Computed values

Calculations on Al2 Ti1 V1 (space group P4/mmm) with DFT (r2SCAN) yield a Ti 3d projected DOS at the Fermi level (states/eV per Ti atom) of 0.88, a V 3d projected DOS at the Fermi level (states/eV per V atom) of 0.61 and an Al 3p projected DOS at the Fermi level (states/eV per Al atom) of 0.15.

Calculations on Sc3ON2 (space group Immm) with DFT (r2SCAN) yield a Sc 3d projected DOS at the Fermi level (states/eV per Sc atom) of 0.36, an O 2p projected DOS at the Fermi level (states/eV per O atom) of 0.038 and a N 2p projected DOS at the Fermi level (states/eV per N atom) of 0.047.

With DFT (r2SCAN), we obtain for N2 Zr3 (space group R$\bar{3}$c) a Zr 4d projected DOS at the Fermi level (states/eV per Zr atom) of 0.51 and a N 2p projected DOS at the Fermi level (states/eV per N atom) of 0.084.

With DFT (r2SCAN), we obtain for Mg1 Pt7 (space group Fm$\bar{3}$m) a Pt 5d projected DOS at the Fermi level (states/eV per Pt atom) of 1.21.

Calculations on Au1 Ba2 Cu1 N1 (space group P4/mmm) with r²SCAN+rVV10 yield a Ba 5d projected DOS at the Fermi level (states/eV per Ba atom) of 0.72, a Cu 3d projected DOS at the Fermi level (states/eV per Cu atom) of 0.28, an Au 5d projected DOS at the Fermi level (states/eV per Au atom) of 0.033 and a N 2p projected DOS at the Fermi level (states/eV per N atom) of 0.60.

Calculations on Ti2PtAl (space group Immm) with DFT (r2SCAN) yield a Ti 3d projected DOS at the Fermi level (states/eV per Ti atom) of 0.87, a Pt 5d projected DOS at the Fermi level (states/eV per Pt atom) of 0.29 and an Al 3p projected DOS at the Fermi level (states/eV per Al atom) of 0.29.

Calculations on Cl6 Cs1 Cu2 Rb2 (space group C2/m) with r²SCAN+U+rVV10 yield a Cu 3d projected DOS at the Fermi level (states/eV per Cu atom) of 1.72 and a Cl 3p projected DOS at the Fermi level (states/eV per Cl atom) of 0.33.

With DFT (r2SCAN), we obtain for Nb5 Ru4 V1 (space group C2/m) a Nb 4d projected DOS at the Fermi level (states/eV per Nb atom) of 0.50, a V 3d projected DOS at the Fermi level (states/eV per V atom) of 1.55 and a Ru 4d projected DOS at the Fermi level (states/eV per Ru atom) of 0.47.

Calculations on La1 Sb2 Zr1 (space group R$\bar{3}$m) with r²SCAN+rVV10 yield a La 5d projected DOS at the Fermi level (states/eV per La atom) of 0.46, a La 4f projected DOS at the Fermi level (states/eV per La atom) of 0.14, a Zr 4d projected DOS at the Fermi level (states/eV per Zr atom) of 1.29, a Sb 5s projected DOS at the Fermi level (states/eV per Sb atom) of 0.007 and a Sb 5p projected DOS at the Fermi level (states/eV per Sb atom) of 0.12.

With DFT (r2SCAN), we obtain for Ba1 O4 Pd3 (space group Pm$\bar{3}$n) a Ba 5d projected DOS at the Fermi level (states/eV per Ba atom) of 0.004, a Pd 4d projected DOS at the Fermi level (states/eV per Pd atom) of 0.30 and an O 2p projected DOS at the Fermi level (states/eV per O atom) of 0.060.

With DFT (r2SCAN), we obtain for As2 Eu1 Ni1 (space group Cmcm) a Eu 5d projected DOS at the Fermi level (states/eV per Eu atom) of 0.20, a Eu 4f projected DOS at the Fermi level (states/eV per Eu atom) of 0.54, a Ni 3d projected DOS at the Fermi level (states/eV per Ni atom) of 0.47, an As 4s projected DOS at the Fermi level (states/eV per As atom) of 0.039 and an As 4p projected DOS at the Fermi level (states/eV per As atom) of 0.26.

Calculations on YZr2Pd9 (space group P4/mmm) with DFT (r2SCAN) yield an Y 4d projected DOS at the Fermi level (states/eV per Y atom) of 0.11, a Zr 4d projected DOS at the Fermi level (states/eV per Zr atom) of 0.19 and a Pd 4d projected DOS at the Fermi level (states/eV per Pd atom) of 0.021.

With DFT (r2SCAN), we obtain for Au1 Ga2 Nb3 (space group Cmmm) a Nb 4d projected DOS at the Fermi level (states/eV per Nb atom) of 0.63, an Au 5d projected DOS at the Fermi level (states/eV per Au atom) of 0.10, a Ga 4s projected DOS at the Fermi level (states/eV per Ga atom) of 0.012 and a Ga 4p projected DOS at the Fermi level (states/eV per Ga atom) of 0.099.

Calculations on Sr2NiCuGe4 (space group Amm2) with DFT (r2SCAN) yield a Sr 4d projected DOS at the Fermi level (states/eV per Sr atom) of 0.31, a Ni 3d projected DOS at the Fermi level (states/eV per Ni atom) of 0.53, a Cu 3d projected DOS at the Fermi level (states/eV per Cu atom) of 0.17, a Ge 4s projected DOS at the Fermi level (states/eV per Ge atom) of 0.045 and a Ge 4p projected DOS at the Fermi level (states/eV per Ge atom) of 0.37.

With DFT (r2SCAN), we obtain for Ge1 N1 Ti1 V1 (space group P$\bar{3}$m1) a Ti 3d projected DOS at the Fermi level (states/eV per Ti atom) of 0.93, a V 3d projected DOS at the Fermi level (states/eV per V atom) of 1.09, a Ge 4s projected DOS at the Fermi level (states/eV per Ge atom) of 0.027, a Ge 4p projected DOS at the Fermi level (states/eV per Ge atom) of 0.19 and a N 2p projected DOS at the Fermi level (states/eV per N atom) of 0.083.

Calculations on Pa2ScB6C3 (space group P6/mmm) with DFT (r2SCAN) yield a Pa 6d projected DOS at the Fermi level (states/eV per Pa atom) of 0.27, a Pa 5f projected DOS at the Fermi level (states/eV per Pa atom) of 1.69, a Sc 3d projected DOS at the Fermi level (states/eV per Sc atom) of 0.66, a B 2p projected DOS at the Fermi level (states/eV per B atom) of 0.098 and a C 2p projected DOS at the Fermi level (states/eV per C atom) of 0.12.

Calculations on Ni1 S3 Se4 Y8 (space group R$\bar{3}$m) with DFT (r2SCAN) yield an Y 4d projected DOS at the Fermi level (states/eV per Y atom) of 0.51, a Ni 3d projected DOS at the Fermi level (states/eV per Ni atom) of 0.10, a Se 4p projected DOS at the Fermi level (states/eV per Se atom) of 0.074 and a S 3p projected DOS at the Fermi level (states/eV per S atom) of 0.040.

With DFT (r2SCAN), we obtain for Ag1 Co5 Se8 (space group Cm) an Ag 4d projected DOS at the Fermi level (states/eV per Ag atom) of 0.030, a Co 3d projected DOS at the Fermi level (states/eV per Co atom) of 0.29 and a Se 4p projected DOS at the Fermi level (states/eV per Se atom) of 0.19.

With r²SCAN+rVV10, we obtain for CuInTiTe3 (space group Cmcm) a Cu 3d projected DOS at the Fermi level (states/eV per Cu atom) of 0.040, an In 5s projected DOS at the Fermi level (states/eV per In atom) of 0.060, an In 5p projected DOS at the Fermi level (states/eV per In atom) of 0.037, a Ti 3d projected DOS at the Fermi level (states/eV per Ti atom) of 0.46, a Te 5s projected DOS at the Fermi level (states/eV per Te atom) of 0.003 and a Te 5p projected DOS at the Fermi level (states/eV per Te atom) of 0.094.

With DFT (r2SCAN), we obtain for La2TiPt3Ga4 (space group P-4m2) a La 5d projected DOS at the Fermi level (states/eV per La atom) of 0.60, a La 4f projected DOS at the Fermi level (states/eV per La atom) of 0.11, a Ti 3d projected DOS at the Fermi level (states/eV per Ti atom) of 1.38, a Pt 5d projected DOS at the Fermi level (states/eV per Pt atom) of 0.32, a Ga 4s projected DOS at the Fermi level (states/eV per Ga atom) of 0.054 and a Ga 4p projected DOS at the Fermi level (states/eV per Ga atom) of 0.45.

Calculations on LaScPt (space group P4/nmm) with DFT (r2SCAN) yield a La 5d projected DOS at the Fermi level (states/eV per La atom) of 1.39, a La 4f projected DOS at the Fermi level (states/eV per La atom) of 0.098, a Sc 3d projected DOS at the Fermi level (states/eV per Sc atom) of 0.90 and a Pt 5d projected DOS at the Fermi level (states/eV per Pt atom) of 0.16.

With DFT (r2SCAN), we obtain for Au8Al2Si (space group Immm) an Au 5d projected DOS at the Fermi level (states/eV per Au atom) of 0.089, an Al 3p projected DOS at the Fermi level (states/eV per Al atom) of 0.37 and a Si 3p projected DOS at the Fermi level (states/eV per Si atom) of 0.42.

With DFT (r2SCAN), we obtain for Au1 Pd8 Si2 (space group Immm) a Pd 4d projected DOS at the Fermi level (states/eV per Pd atom) of 0.28, an Au 5d projected DOS at the Fermi level (states/eV per Au atom) of 0.21 and a Si 3p projected DOS at the Fermi level (states/eV per Si atom) of 0.34.

With DFT (r2SCAN), we obtain for ordered La$_3$In$_{0.8}$Ga$_{0.2}$ (space group P4/mmm) a La 5d projected DOS at the Fermi level (states/eV per La atom) of 1.23, a La 4f projected DOS at the Fermi level (states/eV per La atom) of 0.13, an In 5s projected DOS at the Fermi level (states/eV per In atom) of 0.008, an In 5p projected DOS at the Fermi level (states/eV per In atom) of 0.62, a Ga 4s projected DOS at the Fermi level (states/eV per Ga atom) of 0.008 and a Ga 4p projected DOS at the Fermi level (states/eV per Ga atom) of 0.67.